Formula, Space group, Case, Theory, Result
tetragonal ZrTaAg, P4/nmm, -, DFT (r2SCAN), a-axis lattice constant 3.424 angstrom; unit-cell edge length c 9.836 angstrom; D_calc 10.94 g/cc; average distance from each atom to its closest neighbor 2.878 angstrom; shortest interatomic contact 2.845 angstrom
monoclinic Cd5S3Se2, C2, "Cu on the Cd site (site 1 of 3), 1/15 substitution", DFT (r2SCAN), a-axis lattice constant 13.10 angstrom; b 5.981 angstrom; unit-cell edge length c 9.275 angstrom; average bond length at the dopant site (4 nearest neighbors) 2.367 angstrom; relative change in volume per atom -2.211 %